In3GaAs3Sb [#160] by HSE06 hybrid DFT (remark: doubtful: it includes the strain energy of another functional's geometry) => formation energy from the elements -0.34 eV per atom
TiMoPt2Al4 [#47] by vdW-DF2 => formation energy from the elements -0.61 eV per atom